DFT results

| crystal | space group | functional | remark | result |
|---|---|---|---|---|
| SnAgPt2 | Fm-3m, #225 | DFT-HSE06 | doubtful: the cell is unstable against strain in DFT | elastic stiffness c11 158.6 GPa; elastic stiffness c12 180.0 GPa; elastic stiffness c44 62.53 GPa |
| LiN3 | R-3m, #166 | DFT-PBEsol | doubtful: the cell is unstable against strain in DFT | elastic stiffness c11 56.81 GPa; elastic stiffness c12 19.19 GPa; elastic stiffness c13 17.27 GPa; elastic stiffness c33 163.7 GPa; elastic stiffness c44 -15.27 GPa |
| SnCu2Ag | I-4m2, #119 | PET-OMat-S (machine-learned potential) | - | elastic stiffness c11 96.55 GPa; elastic stiffness c12 105.6 GPa; elastic stiffness c13 73.05 GPa; elastic stiffness c33 126.2 GPa; elastic stiffness c44 22.99 GPa |
| CdSnSeTe | R3m | PET-OMAD-S (machine-learned potential) | - | elastic stiffness c11 42.14 GPa; elastic stiffness c12 23.51 GPa; elastic stiffness c13 16.55 GPa; elastic stiffness c33 42.95 GPa; elastic stiffness c44 -14.10 GPa |
| Ni2PdTiGe2 | P4mm, #99 | SevenNet-0 (machine-learned potential) | - | elastic stiffness c11 170.8 GPa; elastic stiffness c12 131.3 GPa; elastic stiffness c13 132.3 GPa; elastic stiffness c33 201.0 GPa; elastic stiffness c44 -5.78 GPa |
| SnAuAgIn | I-4m2 | MACE-MPA-0 (machine-learned potential) | - | elastic stiffness c11 72.16 GPa; elastic stiffness c12 63.96 GPa; elastic stiffness c13 54.93 GPa; elastic stiffness c33 73.27 GPa; elastic stiffness c44 -7.84 GPa |
| Pb3Ge2S3Se2 | R3m | PET-MAD-S 1.6 (machine-learned potential) | doubtful: the cell is unstable against strain in DFT | elastic stiffness c11 85.28 GPa; elastic stiffness c12 26.31 GPa; elastic stiffness c13 29.01 GPa; elastic stiffness c33 44.40 GPa; elastic stiffness c44 1.01 GPa |
| Ti2NiAg | Fm-3m | PET-OMat-S (machine-learned potential) | - | elastic stiffness c11 122.5 GPa; elastic stiffness c12 126.3 GPa; elastic stiffness c44 30.29 GPa |
| SnGeAs2 | I-42d, #122 | WC | doubtful: the cell is unstable against strain in DFT | elastic stiffness c11 103.1 GPa; elastic stiffness c12 62.45 GPa; elastic stiffness c13 35.01 GPa; elastic stiffness c33 29.26 GPa; elastic stiffness c44 11.56 GPa |
| AuSbSe2 | R-3m, #166 | PET-OMAD-S (machine-learned potential) | - | elastic stiffness c11 37.96 GPa; elastic stiffness c12 30.18 GPa; elastic stiffness c13 50.88 GPa; elastic stiffness c33 134.4 GPa; elastic stiffness c44 1.41 GPa |
| In2Pd | R-3m, #166 | DFT-HSE06 | doubtful: the cell is unstable against strain in DFT | elastic stiffness c11 68.15 GPa; elastic stiffness c12 58.02 GPa; elastic stiffness c13 59.90 GPa; elastic stiffness c33 130.5 GPa; elastic stiffness c44 -15.26 GPa |
| AuBiAs | P3m1 | SevenNet-l3i5 (machine-learned potential) | - | elastic stiffness c11 87.94 GPa; elastic stiffness c12 65.29 GPa; elastic stiffness c13 57.15 GPa; elastic stiffness c33 66.16 GPa; elastic stiffness c44 -28.45 GPa |
| GaPd3Mg2 | P-3m1, #164 | PET-OMat-S (machine-learned potential) | - | elastic stiffness c11 167.7 GPa; elastic stiffness c12 92.55 GPa; elastic stiffness c13 69.25 GPa; elastic stiffness c33 188.1 GPa; elastic stiffness c44 17.54 GPa |
| GaPtFeMn | F-43m, #216 | DFT-r2SCAN | doubtful | elastic stiffness c11 10.96 GPa; elastic stiffness c12 190.9 GPa; elastic stiffness c44 38.37 GPa |
| TaSiCSn | R3m, #160 | DFT-PBEsol | doubtful: the cell is unstable against strain in DFT | elastic stiffness c11 122.1 GPa; elastic stiffness c12 124.9 GPa; elastic stiffness c13 88.18 GPa; elastic stiffness c33 357.2 GPa; elastic stiffness c44 -141.2 GPa |
| PtPb3S7Te | R3m, #160 | MACE-MPA-0 (machine-learned potential) | - | elastic stiffness c11 39.52 GPa; elastic stiffness c12 21.11 GPa; elastic stiffness c13 12.44 GPa; elastic stiffness c33 15.74 GPa; elastic stiffness c44 -1.06 GPa |
| SnPb2GeP4 | I-4, #82 | PET-MAD-S 1.6 (machine-learned potential) | doubtful: the cell is unstable against strain in DFT | elastic stiffness c11 98.12 GPa; elastic stiffness c12 53.16 GPa; elastic stiffness c13 36.40 GPa; elastic stiffness c33 30.60 GPa; elastic stiffness c44 16.45 GPa |
| RuYRbH6 | F-43m, #216 | DFT-HSE06 | doubtful: the cell is unstable against strain in DFT | elastic stiffness c11 110.6 GPa; elastic stiffness c12 32.97 GPa; elastic stiffness c44 -41.02 GPa |
| HfNb2TaC4 | P3m1, #156 | PET-OMat-S (machine-learned potential) | doubtful: the cell is unstable against strain in DFT | elastic stiffness c11 261.4 GPa; elastic stiffness c12 278.5 GPa; elastic stiffness c13 101.3 GPa; elastic stiffness c33 239.4 GPa; elastic stiffness c44 89.67 GPa |
| AuMoNb2 | Fm-3m, #225 | DFT-PBEsol | doubtful: the cell is unstable against strain in DFT | elastic stiffness c11 202.7 GPa; elastic stiffness c12 221.0 GPa; elastic stiffness c44 71.06 GPa |
| GaLi2Rh | P4/mmm, #123 | DFT-PBEsol | doubtful: the cell is unstable against strain in DFT | elastic stiffness c11 125.2 GPa; elastic stiffness c12 143.4 GPa; elastic stiffness c13 42.29 GPa; elastic stiffness c33 101.0 GPa; elastic stiffness c44 41.60 GPa |
| Ga2Mg2Ca | I4/mmm, #139 | PET-OMat-S (machine-learned potential) | - | elastic stiffness c11 43.83 GPa; elastic stiffness c12 45.07 GPa; elastic stiffness c13 23.74 GPa; elastic stiffness c33 89.16 GPa; elastic stiffness c44 30.56 GPa |
| InCuSe2 | R-3m | DFT-PBEsol | - | elastic stiffness c11 60.98 GPa; elastic stiffness c12 28.84 GPa; elastic stiffness c13 42.50 GPa; elastic stiffness c33 183.7 GPa; elastic stiffness c44 1.47 GPa |
| MgCs2I4 | I4/mmm, #139 | PET-OMAD-S (machine-learned potential) | - | elastic stiffness c11 25.27 GPa; elastic stiffness c12 4.23 GPa; elastic stiffness c13 6.90 GPa; elastic stiffness c33 24.62 GPa; elastic stiffness c44 -0.04 GPa; ω_max(Γ) of the simulation cell 185.5 cm-1 |
| Al3CuPt2 | P-3m1, #164 | EAM (force field) | - | elastic stiffness c11 99.08 GPa; elastic stiffness c12 80.25 GPa; elastic stiffness c13 61.07 GPa; elastic stiffness c33 161.9 GPa; elastic stiffness c44 -11.77 GPa |
| Ag2Pd2MgBa | P-3m1, #164 | PET-OMAD-S (machine-learned potential) | - | elastic stiffness c11 85.34 GPa; elastic stiffness c12 76.52 GPa; elastic stiffness c13 22.69 GPa; elastic stiffness c33 83.34 GPa; elastic stiffness c44 10.78 GPa |
| AlSnSe | P4/nmm, #129 | DFT-HSE06 | doubtful: the cell is unstable against strain in DFT | elastic stiffness c11 66.18 GPa; elastic stiffness c12 77.63 GPa; elastic stiffness c13 24.29 GPa; elastic stiffness c33 69.88 GPa; elastic stiffness c44 -4.56 GPa |
| Nb3FeRh2 | P4/mmm | HSE03 | doubtful | elastic stiffness c11 221.8 GPa; elastic stiffness c12 207.0 GPa; elastic stiffness c13 197.8 GPa; elastic stiffness c33 268.2 GPa; elastic stiffness c44 -1446 GPa |
| Ni4FeGe3 | P4/mmm, #123 | PET-OMat-S (machine-learned potential) | - | elastic stiffness c11 136.8 GPa; elastic stiffness c12 144.3 GPa; elastic stiffness c13 120.2 GPa; elastic stiffness c33 173.6 GPa; elastic stiffness c44 11.99 GPa |
| LiICl2 | P6_3/mmc, #194 | GAM | doubtful: the cell is unstable against strain in DFT | elastic stiffness c11 19.31 GPa; elastic stiffness c12 14.73 GPa; elastic stiffness c13 11.63 GPa; elastic stiffness c33 79.69 GPa; elastic stiffness c44 -2.53 GPa |
| CdSiN2 | R-3m, #166 | DFT-PBEsol | doubtful: the cell is unstable against strain in DFT | elastic stiffness c11 100.5 GPa; elastic stiffness c12 53.35 GPa; elastic stiffness c13 77.12 GPa; elastic stiffness c33 263.2 GPa; elastic stiffness c44 -28.16 GPa |
| Ru2WTa2 | I4mm, #107 | DFT-PBEsol | doubtful: the cell is unstable against strain in DFT | elastic stiffness c11 235.4 GPa; elastic stiffness c12 365.2 GPa; elastic stiffness c13 222.9 GPa; elastic stiffness c33 375.4 GPa; elastic stiffness c44 65.91 GPa |